formula & space group & system & method & result & expt. \\
\hline
MgCoSi & Imma & - & r²SCAN & density 4.64 g/cm³; cohesive energy 3.95 eV/atom; states at Fermi level 0.377 per eV per atom & - \\
GdOs2Si2B & P4/mmm & - & GGA-PBE & density 10.99 g/cm³; energy above competing phases 118 meV/atom; cohesive energy 6.49 eV/atom; states at Fermi level 0.40 per eV per atom & - \\
NaRe2O6 & Fm-3m & - & r²SCAN & density 7.48 g/cm³; cohesive energy 5.53 eV/atom; states at Fermi level 0.25 per eV per atom & - \\
Na2Au & I4/mcm & - & r²SCAN & density 5.39 g/cm³; cohesive energy 2.14 eV/atom; states at Fermi level 0.29 per eV per atom & - \\
cerium tetraboride (CeB4) & P4/mbm & non-spin-polarized & r²SCAN & density 5.80 g/cm³; cohesive energy 6.41 eV/atom; states at Fermi level 0.575 per eV per atom & CeB4 (P4/mbm): density = 5.74 g/cm³ (theoretical density) \\
SmSF & P4/nmm & - & r²SCAN & density 6.45 g/cm³; energy above competing phases -48 meV/atom & density = 6.49 g/cm³ (tetragonal PbFCl type, X-ray density) \\
CaThBr6 & Pmma & - & r²SCAN+rVV10 & density 5.38 g/cm³; energy above competing phases 40 meV/atom; cohesive energy 4.25 eV/atom & - \\
BaRh3Pb2 & Pmmn & - & r²SCAN & density 10.69 g/cm³; energy above competing phases 28 meV/atom; cohesive energy 4.32 eV/atom; states at Fermi level 0.47 per eV per atom & - \\
CuSe2O5 & C2/c & - & GGA-PBE & density 3.87 g/cm³; energy above competing phases -24 meV/atom; cohesive energy 3.74 eV/atom & - \\
RbAgBi2Se4 & R-3m & - & r²SCAN+rVV10 & density 6.90 g/cm³; energy above competing phases 9 meV/atom; cohesive energy 3.11 eV/atom & - \\
joegoldsteinite (manganese thiochromite) & - & - & GGA-PBE & density 3.77 g/cm³; energy above competing phases -17 meV/atom; cohesive energy 4.20 eV/atom & - \\
CuZn2GaPoTe3 & Pmn2_1 & - & r²SCAN & density 6.19 g/cm³; energy above competing phases 29 meV/atom; cohesive energy 2.71 eV/atom & - \\
ThMn2Al2 & I4/mmm & - & r²SCAN & density 6.74 g/cm³; cohesive energy 4.17 eV/atom; states at Fermi level 0.51 per eV per atom & - \\
CaIr2Be2 & I4/mmm & - & r²SCAN & density 9.25 g/cm³; cohesive energy 5.31 eV/atom; states at Fermi level 0.29 per eV per atom & - \\
ZnBeS2 & Cm & - & r²SCAN & density 3.42 g/cm³; energy above competing phases 19 meV/atom; cohesive energy 3.88 eV/atom & - \\
Eu2O2S & P-3m1 & - & r²SCAN & density 6.95 g/cm³; energy above competing phases -56 meV/atom; cohesive energy 5.44 eV/atom; states at Fermi level 0.55 per eV per atom & density = 7.04 g/cm³ (hexagonal) \\